DFT results

We ran r²SCAN on hexagonal Zr2GaN in P63/mmc and found that its formation energy per atom is -1.27 eV atom⁻¹.
We ran r2SCAN+rVV10 on orthorhombic SrPb2O3 in Pnma and found that its max. principal κ_L (300 K, BTE, r2SCAN) is 6.28 W m-1 K-1.
When orthorhombic ordered Mg0.75Zn0.25Se in Pmn21 is calculated with r2SCANh, the static ε_r is 7.2.
When hexagonal SrIn2P2 in P63/mmc is calculated with r²SCAN, the high-frequency dielectric constant ε_∞ (r2SCAN) is 9.96.
We ran HSEsol on Cs2Mg3SnP4 in Cm and found that its static ε_r is 10.8.
When the (10-12) surface of trigonal Y2ScN3 in P-3m1 is calculated with r²SCAN, the surface energy γ is 1.13 J/m^2.
When cubic YAgSb in F-43m is calculated with r2SCAN+rVV10, the total magnetic moment per atom is 0.00 μB per atom.
We ran r2SCAN+U with independent particles and r2SCAN+U's gap on NiSb2O4 in P42/mbc and found that its variation of the optical absorption onset with polarisation is 0.22 eV, its electronic contribution to the relative permittivity at the independent-particle level is 4.95, its absorption coefficient at 589 nm is 0.00 per μm and its theoretical maximum solar cell efficiency for a film 50 nm thick is 2.3 %.
When monoclinic ordered Sr0.5Ca0.5O2 in C2 is calculated with r²SCAN, the atomic volume is 13.8 Å3/atom.
We ran r²SCAN on CdTe and found that its total magnetic moment per atom is 0.00 μB per atom.
We ran r²SCAN on cubic Nb4Fe2N in Fd-3m and found that its maximum local magnetic moment is 2.53 Bohr magnetons, its magnetization is 0.56 T, its Fermi-level spin polarization magnitude is 49 % and its ferromagnetic stabilization energy relative to the lowest competing magnetic order is 93 meV per magnetic atom.
We ran r2SCANh on orthorhombic MgHg2Se3 in Imm2 and found that its total magnetic moment per atom is 0.00 μB per atom.
When tetragonal ordered Mg0.5Hg0.5SiP2 in I-4 (temperature: 900, carriers: holes, doping: 19) is calculated with r2SCAN's bands with HSE06's correction to the gap (with spin-orbit coupling), the calculated band gap with SOC is 2.19 eV.
When tetragonal CaMn2F6 in P42/mnm is calculated with HSE (remark: with a line 94% as strong at 345 cm⁻¹), the wavenumber of the most intense infrared band calculated with HSE06 is 281 cm⁻¹.
We ran HSE06 with spin-orbit coupling where it matters on monoclinic Cd3SbI2Cl in Pm and found that its electron band mass is 0.21 m0.
We ran Boltzmann equation in r2SCAN on tetragonal ordered Sr0.8Ca0.2O in I4/m and found that its proportion of κ_L due to wave-like phonon tunnelling at 300 K (Boltzmann equation, r2SCAN) is 5.57 %, its max-to-min anisotropy ratio of the phonon thermal conductivity at 300 K from r²SCAN BTE calculations is 1.06, its smallest eigenvalue of the κ_L tensor at 300 K (r2SCAN-BTE) is 6.32 W m-1 K-1, its average phonon linewidth-to-frequency ratio at 300 K from the Boltzmann transport equation with r2SCAN is 3.88 % and its r²SCAN-calculated mean κ_ph at 300 K is 6.44 W m-1 K-1.